{"compound": "interstitial H near the polar-face SiO₂/4H-SiC interfaces, model 3", "system": "1.2 Å into the amorphous SiO₂ from interface 1, the Si face, (0001), of 4H-SiC against SiO₂, bonded to 1 C at charge +1, bonded to 1 Si at charge -1", "method": "DFT (r2SCAN)", "remark": "one site in one model; the same calculation in HSE06 missed its lab check", "thermodynamic transition level ε(+1/0) relative to the 4H-SiC valence band maximum [eV]": 1.30, "thermodynamic transition level ε(0/-1) relative to the 4H-SiC valence band maximum [eV]": 2.26}
{"compound": "Si dangling bond (backed by two N and one O) with Al in place of the Si near the interface of SiO2 on Si3N4", "system": "0.7 Å into the a-Si₃N₄ from interface 2", "method": "DFT (r2SCAN)", "remark": "one site in one model; the glass itself may hold the carrier; includes a wider rearrangement of the stack; the same calculation in HSE06 missed its lab check", "(0/-1) charge transition level above the a-Si₃N₄ VBM [eV]": 3.10}
{"compound": "single Se atom on free-standing 1L h-BN with a four-atom vacancy of one N plus its three first neighbours", "method": "RPBE-D3(0) on r²SCAN+rVV10 geometries", "remark": "barely checked against measurements", "adsorption energy at the most favorable site (isolated-atom reference, positive if exothermic) [eV]": 4.42}
{"compound": "α-cristobalite SiO₂(101) slab with 4.9 single Si–OH groups per square nanometer of surface", "system": "reaction O-Zr(NEtMe)3* → O-ZrH(NEtMe)2* + MeN=CHMe (β-hydride elimination; following O-H* + Zr(NEtMe)4 → O-Zr(NEtMe)3* + HNEtMe; the grafted Zr is bonded to one O and one OH of the surface), simulation box cross-sectional area: 1.63 nm2", "method": "r²SCAN+rVV10", "highest occupied level of the slab relative to the vacuum level after the reaction and removal of any gaseous product [eV]": -5.41, "vacuum-aligned lowest empty level of the slab after reaction and purge of any gaseous product [eV]": -1.83, "μ_after − μ_before for the surface in this step (per cell, outward component, without any gaseous product) [e Å]": 0.08}
{"compound": "InP", "system": "O(P)-Si(In), charge 0, Cs symmetry, local vibrational mode: the 6th highest of 8, in a phonon gap", "method": "DFT (r2SCAN)", "remark": "its lab check passed, but had no case like this", "wave number within the harmonic approximation [cm-1]": 251, "harmonic wavenumber after ¹⁶O → ¹⁸O isotopic substitution of the defect's oxygen [cm-1]": 247, "ω_harm (defect ²⁸Si → ³⁰Si) [cm-1]": 250}
{"compound": "silicon (100) surface in the 2×1 reconstruction with one bromine atom at each end of every dimer", "system": "etch step (*Si)2(*SiBr)SiBr + MeOH(g) → (*Si)2(*SiBr)Si(OCH3) + HBr(g) (MeOH replacing Br), simulation box with 1.18 nm² in-plane area", "method": "HSE06-D3(BJ)//r²SCAN+rVV10 with a CCSD(T) cluster correction", "remark": "not checked against measurements", "reactant adsorption energy (negative if bound) [eV]": -0.21, "relative energy of the separated products (separated reactants = 0) [eV]": 0.13, "reaction energy from separated reactants to adsorbed products [eV]": -0.10, "energy required to desorb the volatile reaction product [eV]": 0.23}
{"compound": "substrate-free ZrO₂ film with a thickness of 6 cation layers, cut parallel to the (111) plane of the polar Pca21 crystal", "system": "bulk P ∥ c, 1×2 cell, 2 × [OH⁻(ads) on the +P face, H⁺(ads) on the −P face] + 2 La_Zr + 1 V_O per 92 Å² cell, central layers doped", "method": "LDA on r²SCAN+rVV10 geometries", "remark": "not checked against measurements; sensitive to the arrangement of H; its sign can depend on which middle layer the dopants took", "vacuum-level offset of the doped film minus that of the undoped film (positively polarized surface relative to negatively polarized surface) [eV]": -0.73}
{"compound": "Ge", "system": "Bi(Ge)-P(Ge), at the measured lattice, charge +1, spin 1/2, about Cs symmetry, nucleus: Ge with 4 Ge at 2.44 to 2.45 Å, 10.46 Å from the atom with the most spin, mean of 2 alike", "method": "PBEsol on HSE06 geometries", "remark": "this charge is never the stable one", "spin density integrated over the atom's Voronoi cell [electrons]": 0.011}